First-principles data

- a-InGaZnO4, O atom (neighbours Zn at 1.88 Å (which has 3 O), Zn at 1.98 Å (4 O), Zn at 2.05 Å (4 O), Zn at 2.12 Å (4 O); 2.34 Å from the defect) at an O vacancy (charge +2; the missing O was bonded to 2 In and 2 Zn; nearest metals Zn at 2.2 Å, In at 2.3 Å, In at 2.4 Å, Zn at 2.5 Å and Zn at 3.4 Å), 1 eV broadening, energy scale calibrated to ZnO's measured peak: r2SCAN with a full core hole (remark: not checked against measurements; a learned potential made the glass) O K-edge XAS peak cross-section (1st of 3 peaks) 1.17 Mb, cross section at the 2nd of 3 maxima in the O K-edge NEXAFS 0.77 Mb, O K-edge absorption cross section at the 3rd of 3 peaks 0.49 Mb
- electron-induced dipolar dissociation of gaseous IrOBr2 into Br⁻ and IrOBr⁺: PBE0-D3(BJ)//ωB97X-D3(BJ) (remark: not checked against measurements) thermochemical threshold at 0 K 9.21 eV
- SiO2 on Si(111) (model 2), O atom (bonded to 2 Si at 1.62 Å with an angle of 156°; 5.4 Å into the amorphous SiO2 from the interface) in a stack: r2SCAN ΔSCF on HSE06 geometries (remark: atoms' shifts narrowly missed their lab check; one small model of the interface) O 1s core-level shift with respect to the mean binding energy in the a-SiO2 interior 0.07 eV
- Si3N4(10-10) (β phase, clean surface + 1.5 adsorbed HF per nm²), 1.32 nm² cell: HSE06//r2SCAN+rVV10 (remark: a rebuilt layer, which a real surface needn't reach) change in the vacuum level from the unmodified surface, with potentials aligned deep in the slab -0.33 eV
- Si(100)-(2×1) passivated with one H per dimer atom (two per dimer), etch step F2(g) → F (on a further Si and a further Si) + F (on a further Si), with the surface's Si-Si parted (the first reaction of F2 near the Si-Ge back bond of (*Ge)2(*SiH)SiH; Ge in place of two of the site's Si neighbours), 1.18 nm² cell: rev-vdW-DF2//r2SCAN+rVV10 (remark: not checked against measurements) E(product) − E(separated reactants) -5.41 eV
- loss of H2O from Co(CO)(NO)(OH2) to give Co(CO)(NO) in the gas phase: r2SCAN-D4//ωB97X-D3(BJ) (remark: not checked against measurements) BDE at 0 K 0.89 eV
- monolayer α-In2Se3, at +4% biaxial strain, relaxed from a polar start, fourfold metal below and sixfold above: HSE06 on r2SCAN+rVV10 geometries (remark: not checked against measurements) valence band edge relative to the vacuum level above the top surface (at 0.41 of the distance from Γ to M) -7.131 eV, EC(Γ) − E_vac,top -5.788 eV
- wurtzite-type Al0.75Sc0.25N containing Si at 6.25% of cation sites and charge-balancing cation vacancies at 2.08% of cation sites, (0001) film at -3% biaxial strain, one quasi-random Al32Sc12Si3N48 cell: DFT-r2SCAN (remark: not checked against measurements) a-axis lattice constant 3.119 Å, unit-cell dimension along the c axis 5.138 Å
- monoclinic HfO2 (P21/c), N on O's site next to interstitial Cu, in its lowest form at each charge: DFT-r2SCAN (remark: not checked against measurements) relaxation volume for q = +1, EF at the VBM 7.6 Å^3, relaxation volume (charge state +1, electron reservoir at the CBM) 8.5 Å^3
- gas-phase reaction GeCl4 + H2S → GeCl3(SH) + HCl: ωB97M-V//PBE0-D3(BJ) (remark: not checked against measurements; the barrier from the reactants' complex may be much higher) single-step enthalpy barrier at 298 K from separated reactants 132.4 kJ/mol, one-step Gibbs activation energy at 298 K and 1 bar with respect to the free reactants 173 kJ/mol, one-step Gibbs activation energy at 500 K and 1 bar with respect to the free reactants 201 kJ/mol, one-step Gibbs activation energy at 700 K and 1 bar with respect to the free reactants 229 kJ/mol
- Co (cobalt) (P6_3/mmc), cleavage fracture on a (0001) plane decorated with Y_Co substitutional defects, 4.78 Y per nm² or 1 per 4 primitive cells of the plane, neutral cell, cut between atomic planes 1.98 Å apart: r2SCAN+rVV10 on rescaled PBEsol geometries (remark: not checked against measurements) change in unrelaxed cleavage energy per Y atom with respect to the pristine crystal -0.87 eV, rigid-block cohesive strength estimated at the separation of maximum traction in PBEsol 28.6 GPa, relative shift of the maximum traction from the pure-crystal value, estimated at the opening of maximum traction in PBEsol -22.3 %
- gallium aluminum nitride (GaAl7N8) (Cm), Ta interstitial, an ordered alloy: DFT-r2SCAN (remark: the guest may have taken a host atom's site) shortest Ta–N bond length, q = +4 1.96 Å
- non-crystalline In–Ga–Zn oxide with [In]:[Ga]:[Zn] = 4:1:1, mean spectrum of 8 random O atoms, defect-free, quenched sample 2, 1 eV broadening, energy scale calibrated to ZnO's measured peak: LAK with a full core hole on r2SCAN geometries (remark: not checked against measurements; a learned potential made the glass) O K-edge XAS peak cross-section (1st of 2 peaks) 0.92 Mb, cross section at the 2nd of 2 maxima in the O K-edge NEXAFS 0.79 Mb
- Al(N(CH3)3)* → Al* + N(CH3)3* on the Mo(110) surface: rev-vdW-DF2 transition-state Al–N bond length for the bond being broken 3.19 Å, imaginary frequency of the transition state (magnitude, rigid slab) 58 cm⁻¹, q_ads(TS), net Bader charge 0.50 e, zero-point vibrational energy correction to the forward reaction barrier -0.08 eV
- wurtzite GaN with Ca on 25% of the cation sites and Zr on 25% of the cation sites, stress-free, one quasi-random Ga24Ca12Zr12N48 cell, uniform polarization reversal through the layered hexagonal structure: r2SCAN+rVV10 (remark: this method missed its lab check; real films switch at far lower fields) Ec (intrinsic, max. path slope, forward) 11.6 MV/cm, homogeneous-switching coercive field from the path's steepest slope, backward 13.2 MV/cm
- Pt (platinum) (Fm-3m), isolated 1.36 nm thick (111) slab, 6 atomic layers: r2SCAN on rescaled PBEsol geometries (remark: this method missed its lab check on elements' work functions) Φ 5.78 eV
- rutile tin dioxide, Er on the Sn site: r2SCAN with HSE06 band edges + a polaron self-interaction correction (remark: such peaks were too low in GaN; this method missed its lab check on levels) luminescence band maximum for radiative capture of an electron by the defect with charge 0 0.94 eV
- amorphous In-Zn mixed oxide with a molar In-to-Zn ratio of 1:5, Zn atom (with a share of the trapped electrons; neighbours O at 1.96, 2.01 and 2.06 Å; nearest metal Zn at 2.48 Å; 3.6 Å from the defect) at interstitial H (charge -1; as a hydroxyl; nearest metals Zn at 2.4 Å, Zn at 2.5 Å, In at 2.6 Å, Zn at 2.7 Å and In at 2.9 Å): DFT-r2SCAN (remark: a learned potential made the glass; it may ionize in a larger cell; metals trap two of the electrons, and in HSE06 such forms are almost never as stable as charge +1) Δns in the atomic sphere relative to the same atom without the defect 0.05
- single interstitial Ru atom in a-SiBCN:H with 8% H, charge -1, mean over cells' lowest sites: DFT-r2SCAN (remark: the glass is a bond-switching model; the guest binds to a flaw of the glass in some cells) atoms-in-molecules (AIM) charge on Ru -0.03 e, N↑ − N↓ 1 Bohr magnetons
- NiSi (Pnma), free-standing 0.57 nm diameter [001] nanowire, 12 atoms per repeat, as Ni6Si6: DFT-r2SCAN (remark: this method missed its lab check on elements' work functions; partly reconstructed from the ideal cut; magnetic here, unlike the bulk, perhaps spuriously) Φ 4.49 eV
- ligand-exchange pathway from MoCl4 + SiH2Cl2 to MoHCl3 + SiHCl3 in the gas phase: PBE0-D3(BJ)//ωB97X-D3(BJ) (remark: not checked against measurements) molar reaction enthalpy ΔrH at T = 298 K 13.2 kJ/mol
- reaction Al(CH3CH(CH2)CH3)(acac)* → Al(CH3CH(CH2)CH3)* + acac* on Al-terminated θ-CuAl2(001), acac: acetylacetonate: harmonic transition-state theory on optB88-vdW//rev-vdW-DF2 (remark: the same calculation in rev-vdW-DF2 missed its lab check on barriers; DFT didn't follow the whole path) base-10 logarithm of the forward reaction rate constant in s⁻¹ at 200 °C 3.3, base-10 logarithm of the forward reaction rate constant in s⁻¹ at 300 °C 5.0, base-10 logarithm of the forward reaction rate constant in s⁻¹ at 400 °C 6.2
- a shorted capacitor of polar (Pca21) ZrO2 (111) between Mo-ended MoN(0001) electrodes, 6 cation planes thick, NiAs-type MoN strained to fit the film, abrupt single-domain model, polarization counted from cubic fluorite, at the interface that the polarization points toward: r2SCAN+rVV10 (remark: not checked against measurements; the film became distorted at an interface) distance between the film's outermost cation plane and the first electrode plane 2.70 Å, intralayer buckling of the electrode's 1st layer 0.22 Å, electrode Bader charge (half nearest the interface) 1.24 e/nm², Bader atomic charge averaged over the film's outermost O atoms -1.31 e, max. height of film O above the film's terminating cation layer 1.12 Å
- dissociative attachment process e + SiHFClBr → F + SiHClBr⁻ in the gas phase: ωB97M-V//ωB97X-D3(BJ) (remark: not checked against measurements) thermochemical threshold at 0 K 4.05 eV